Computed values

Within rev-vdW-DF2//r²SCAN+rVV10, the reaction ZnEt2 → ZnEt* + Et* (dissociative adsorption) on W(110), with half a layer of O in threefold hollows (2×1) (1.13 nm² cell) (remark: not checked against measurements) is found to have an E_ads before reaction (negative = bound) of -0.98 eV and an overall reaction energy, from the separated reactants to the product of -1.79 eV.
Within HSE06-D3(BJ)//r²SCAN+rVV10, the reaction Ga(CH3)3(g) → Ga(CH3)2* + CH3* (dissociative adsorption; Ga(CH3)2 goes to the N atom and CH3 to the Ga atom) at two bonded surface atoms (bare Ga and bare N) on clean GaN(10-10) surface under +1.5% in-plane strain (1.35 nm² cell) (remark: not checked against measurements) is found to have an E_ads before reaction (negative = bound) of -1.73 eV and an overall reaction energy, from the separated reactants to the product of -2.65 eV.
Within RPBE//r²SCAN+rVV10, the etch step (*N)(*O)2Si(NH2) + HCl(g) → (*N)(*O)SiCl(NH2) + *OH (HCl breaking the Si-O back bond) on Si2N2O (amorphous, surface groups per nm²: 1.7 NH2, 3.4 OH, 3.4 NH) (at the Si that starts bonded to O at 1.63, O at 1.64, N at 1.71 and N at 1.72 Å, whose 1.63 Å bond breaks, 1.18 nm² cell) (remark: not checked against measurements; a proton is already shared or passed in the adsorbed state; one patch of a glass that a learned potential made; one site of one small amorphous model; the surface is metastable, as it has a lower form) is found to have an adsorption energy E_ads before reaction (negative = exothermic) of -0.32 eV.
The reaction O-SnCl* + Sb(SiMe3)3 → O-Sn(Sb(SiMe3)2)* + SiMe3Cl (ligand swap with a co-reactant; following O-H* + SnCl2 → O-SnCl* + HCl; the grafted Sn is bonded to one O and one OH of the surface) on low-cristobalite SiO2(101) with 4.9 single silanol groups per square nanometre (1.63 nm² cell) was studied in r²SCAN+rVV10 (remark: not checked against measurements), where its E_ads before reaction (negative = bound) equals -1.16 eV, its reaction energy ΔE, separated reactants → separated products equals -0.35 eV, its reaction energy from separated reactants to adsorbed products, before desorption equals -0.62 eV and its product desorption energy equals 0.27 eV.
Within r²SCAN+rVV10, the etch step CH3Cl(g) → CH3 (on 1 Au) + Cl (on 3 Au) (CH3Cl breaking its C-Cl bond) on clean Au(111) slab (1.16 nm² cell) (remark: not checked against measurements) is found to have an E_ads before reaction (negative = bound) of -0.42 eV and a reaction energy ΔEr from the isolated reactants to the product of -0.43 eV.
The etch step (*Si)2(*SiH)Si• + SF6(g) → (*Si)2(*SiH)SiF + SF5(g) (the dangling bond taking F from SF6) on (2×1) Si(100) with one hydrogen atom chemisorbed on each atom of the surface dimers (1.18 nm² cell) was studied in HSE06-D3(BJ)//r²SCAN+rVV10 with a ωB97M-V cluster correction (remark: not checked against measurements), where its adsorption energy E_ads before reaction (negative = exothermic) equals -0.22 eV, its overall reaction energy (isolated reactants to isolated products) equals -1.41 eV, its reaction energy from separated reactants to adsorbed products equals -1.70 eV and its desorption energy of the gas-phase product equals 0.29 eV.
Within rev-vdW-DF2//r²SCAN+rVV10, the reaction O-Sn(tBu)(NMe2)2* + H2O → O-Sn(tBu)(NMe2)(OH)* + HNMe2 (co-reactant's ligand exchange; following O-H* + Sn(tBu)(NMe2)3 → O-Sn(tBu)(NMe2)2* + HNMe2; the grafted Sn is bonded to one O of the surface) on hydroxylated rutile SnO2(110) with terminal OH at 4.7 nm⁻² and bridging OH at 4.7 nm⁻² (1.29 nm² cell) (remark: not checked against measurements; sensitive to the slab's thickness) is found to have an E_ads before reaction (negative = bound) of -0.58 eV and a reaction energy ΔE, separated reactants → separated products, at the most favorable site found of -0.28 eV.
The etch step CH3Cl(g) → CH3 (on 1 O) + Cl (on 3 Y) (CH3Cl breaking its C-Cl bond) on bare bixbyite Y2O3(111) (1.94 nm² cell) was studied in rev-vdW-DF2//r²SCAN+rVV10 (remark: not checked against measurements), where its adsorption energy E_ads before reaction (negative = exothermic) equals -0.83 eV and its energy of the product state with respect to the non-interacting reactants equals -2.94 eV.
The etch step (*N)2(*NH)SiCl + H2O(g) → (*N)2(*NH)Si(OH) + HCl(g) (H2O replacing Cl) on (0001)-oriented β-Si3N4 covered by NH2 and NH species at respective areal densities of 6.0 and 6.0 per nm² (1.50 nm² cell) was studied in HSE06-D3(BJ)//r²SCAN+rVV10 (remark: not checked against measurements), where its adsorption energy E_ads before reaction (negative = exothermic) equals -0.41 eV, its overall reaction energy (isolated reactants to isolated products) equals 0.13 eV, its reaction energy ΔE at the most favourable site found (isolated reactants to isolated products) equals -0.21 eV and its reaction energy from separated reactants to adsorbed products equals -0.16 eV.
The reaction Ga(CH3)3(g) → Ga(CH3)2* + CH3* (dissociative adsorption; Ga(CH3)2 goes to the P atom and CH3 to the Ga atom) at two bonded surface atoms (bare Ga and bare P) on clean GaAs(110) (1.35 nm² cell) was studied in rev-vdW-DF2//r²SCAN+rVV10 (remark: not checked against measurements), where its E_ads before reaction (negative = bound) equals -0.88 eV and its overall reaction energy, from the separated reactants to the product equals -1.33 eV.
The ligand transfer Cl* + Zn(C2H5)2 → C2H5* + ZnCl(C2H5), which hands C2H5 to a top Zn atom (originally bonded to 4 Cl) on (100) facet of δ-ZnCl2 (1.82 nm² cell) was studied in RPBE//r²SCAN+rVV10 (remark: not checked against measurements), where its E_ads before reaction (negative = bound) equals 0.48 eV, its overall reaction energy, separated reactants to separated products equals 0.56 eV, its reaction energy from the separated reactants to the adsorbed products, before desorption equals 1.19 eV, its E_des of the gaseous product equals -0.63 eV and its reaction energy ΔE = E(separated products) − E(separated reactants), lowest-energy surface structure found equals 0.47 eV.
Within rev-vdW-DF2//r²SCAN+rVV10, the reaction PH2C(CH3)3(g) → PHC(CH3)3* + H* (dissociative adsorption; PHC(CH3)3 goes to the Ga atom and H to the P atom) at two bonded surface atoms (bare Ga and bare P) on bare GaP (110) surface (1.25 nm² cell) (remark: not checked against measurements) is found to have an adsorption energy E_ads of the reactant (negative = exothermic) of -1.14 eV and a ΔE from reactants at infinite separation to product of -0.84 eV.
The reaction CH4(g) + H* → CH3* + H2(g) (exchange with a surface group; the two bonds swap partners) at a surface Si atom on H-covered 3C-SiC(001)(2×1) (1.52 nm² cell) was studied in ωB97M-V//r²SCAN+rVV10 (remark: not checked against measurements), where its E_ads before reaction (negative = bound) equals -0.13 eV, its reaction energy ΔE, separated reactants → separated products equals 0.31 eV, its reaction energy from separated reactants to adsorbed products, before desorption equals 0.26 eV and its product desorption energy equals 0.04 eV.
The reaction S-H* + TiCl4 → S-TiCl3* + HCl (first ligand exchange) on zinc-blende ZnS(110), with one H2S for each top Zn, a third of them split into SH and H (1.22 nm² cell) was studied in ωB97M-V//r²SCAN+rVV10 (remark: not checked against measurements; the reference surface relaxed to a lower form), where its E_ads before reaction (negative = bound) equals -0.70 eV, its reaction energy ΔE, separated reactants → separated products equals 0.00 eV, its reaction energy ΔE, separated reactants → separated products, at the most favorable site found equals -0.20 eV, its reaction energy from separated reactants to adsorbed products, before desorption equals -0.33 eV and its product desorption energy equals 0.33 eV.
Within HSE06-D3(BJ)//r²SCAN+rVV10, the reaction AsH2C(CH3)3(g) → AsHC(CH3)3* + H* (dissociative adsorption; AsHC(CH3)3 goes to the In atom and H to the As atom) at a threefold atom at the trench's edge and the dimer atom that it bears (bare In and bare As) on clean InAs(001)-β2(2×4) (2.96 nm² cell) (remark: not checked against measurements) is found to have an E_ads before reaction (negative = bound) of -1.28 eV and an overall reaction energy, from the separated reactants to the product of -1.19 eV.
The reaction O-H* + V(NMe2)4 → O-V(NMe2)3* + HNMe2 (first ligand exchange) on hydroxylated monoclinic HfO2(-111) with 2.3×10¹⁴ cm⁻² terminal and 2.3×10¹⁴ cm⁻² bridging OH groups (1.31 nm² cell) was studied in rev-vdW-DF2//r²SCAN+rVV10 (remark: not checked against measurements), where its E_ads before reaction (negative = bound) equals -1.08 eV, its reaction energy ΔE, separated reactants → separated products equals -1.19 eV, its reaction energy ΔE, separated reactants → separated products, at the most favorable site found equals -2.19 eV, its reaction energy from separated reactants to adsorbed products, before desorption equals -1.67 eV and its product desorption energy equals 0.48 eV.
Within HSE06-D3(BJ)//r²SCAN+rVV10, the etch step (*Ge)GeCl3 + H(g) → *Ge• + GeHCl3(g) (H• breaking the last Ge-Ge back bond) on Ge(111) with one H bonded to every outermost Ge atom (1.25 nm² cell) (remark: not checked against measurements) is found to have an E_ads before reaction (negative = bound) of -0.01 eV and a ΔE_rxn (separated reactants → separated products, most favourable site found) of -0.35 eV.
The ligand transfer F* + HI → I* + HF, which hands I to a top La atom (originally bonded to 9 F) on LaF3(0001) surface (1.33 nm² cell) was studied in rev-vdW-DF2//r²SCAN+rVV10 (remark: not checked against measurements; other bonds change too), where its E_ads before reaction (negative = bound) equals -0.25 eV, its overall reaction energy, separated reactants to separated products equals -0.05 eV, its reaction energy from the separated reactants to the adsorbed products, before desorption equals -0.51 eV and its E_des of the gaseous product equals 0.46 eV.
Within r²SCAN+rVV10, the etch step CH3Cl(g) → CH3 (on 3 Ti) + Cl (on 3 Ti) (CH3Cl breaking its C-Cl bond) on bare Ti-terminated TiN(111) (0.93 nm² cell) (remark: not checked against measurements; its electronic state is in doubt; r2SCAN+rVV10's magnetism here may be an artefact) is found to have an E_ads before reaction (negative = bound) of -0.71 eV and a reaction energy ΔEr from the isolated reactants to the product of -4.78 eV.
Within rev-vdW-DF2//r²SCAN+rVV10, the reaction PH3(g) → PH2* + H* (dissociative adsorption; PH2 goes to the Al atom and H to the As atom) at two bonded surface atoms (bare Al and bare As) on bare GaAs(110) (1.35 nm² cell) (remark: not checked against measurements) is found to have an E_ads before reaction (negative = bound) of -0.84 eV and an overall reaction energy, from the separated reactants to the product of -0.59 eV.
Within HSE06-D3(BJ)//r²SCAN+rVV10, the reaction O-H* + Sn(NMe2)4 → O-Sn(NMe2)3* + HNMe2 (first ligand exchange) on hydroxylated monoclinic ZrO2(-111), with 4.5 bridging OH per nm² (1.33 nm² cell) (remark: not checked against measurements; includes a rearrangement of the surface) is found to have an adsorption energy E_ads of the reactant (negative = exothermic) of -2.38 eV.
Within rev-vdW-DF2//r²SCAN+rVV10, the ligand transfer F* + Al(C2H5)3 → C2H5* + AlF(C2H5)2, which hands C2H5 to a top Hf atom (originally bonded to 6 F) on HfF4(100) surface (1.52 nm² cell) (remark: not checked against measurements) is found to have an E_ads before reaction (negative = bound) of -1.34 eV, an overall reaction energy, separated reactants to separated products of 0.14 eV, a reaction energy from the separated reactants to the adsorbed products, before desorption of -1.54 eV, an E_des of the gaseous product of 1.69 eV and a reaction energy ΔE = E(separated products) − E(separated reactants), lowest-energy surface structure found of 0.03 eV.
Within HSE06-D3(BJ)//r²SCAN+rVV10, the etch step NF3(g) → F (on 1 Ge) + NF2 (on 1 O) (NF3 breaking its N-F bond) on clean rutile GeO2(110) surface (1.07 nm² cell) (remark: not checked against measurements; sensitive to the slab's thickness) is found to have an adsorption energy E_ads before reaction (negative = exothermic) of -0.20 eV and an energy of the product state with respect to the non-interacting reactants of -1.66 eV.
Within ωB97M-V//r²SCAN+rVV10, the ligand transfer F* + Al(CH3)3 → CH3* + AlF(CH3)2, which hands CH3 to a top Al atom (originally bonded to 2 O and 2 F; already with 1 CH3 in place of as many F) on fluorinated (0001)-oriented alpha-phase Al2O3, fluorine areal density 10.2×10¹⁴ cm⁻² (1.37 nm² cell) (remark: not checked against measurements; the starting surface has a lower form) is found to have an E_ads before reaction (negative = bound) of -1.35 eV.